Calculations on the gas-phase reaction WO(OtBu)4 → WO(OtBu)3 + OtBu with a collision-limit estimate on ωB97M(2)//PBE0-D3(BJ) (remark: not checked against measurements) yield a log10 of an upper bound on the high-pressure rate constant in s⁻¹ (200 °C) of -18.0, a log10 of an upper bound on the high-pressure rate constant in s⁻¹ (300 °C) of -11.1 and a log10 of an upper bound on the high-pressure rate constant in s⁻¹ (400 °C) of -6.2. With a collision-limit estimate on r²SCAN-D4//PBE0-D3(BJ), we obtain for the gas-phase reaction Pb(OMe)4 → Pb(OMe)3 + OMe (remark: not checked against measurements) a log10 of an upper bound on the high-pressure rate constant in s⁻¹ (200 °C) of 4.9, a log10 of an upper bound on the high-pressure rate constant in s⁻¹ (300 °C) of 7.4 and a log10 of an upper bound on the high-pressure rate constant in s⁻¹ (400 °C) of 9.1. Calculations on the gas-phase reaction BHEt2 → BEt2 + H with a collision-limit estimate on ωB97M-V//PBE0-D3(BJ) (remark: not checked against measurements) yield a log10 of an upper bound on the high-pressure rate constant in s⁻¹ (200 °C) of -31.5, a log10 of an upper bound on the high-pressure rate constant in s⁻¹ (300 °C) of -23.1 and a log10 of an upper bound on the high-pressure rate constant in s⁻¹ (400 °C) of -17.1. With a collision-limit estimate on PBE0-D3(BJ), we obtain for the gas-phase reaction AsMe2(NHtBu) → AsMe2 + NHtBu (remark: not checked against measurements) a log10 of an upper bound on the high-pressure rate constant in s⁻¹ (200 °C) of -8.3, a log10 of an upper bound on the high-pressure rate constant in s⁻¹ (300 °C) of -3.4 and a log10 of an upper bound on the high-pressure rate constant in s⁻¹ (400 °C) of 0.1.